formula & symmetry & functional & Young's modulus [GPa] \\
\hline
Sc3MgAl & Cmcm & r²SCAN+rVV10 & 104 \\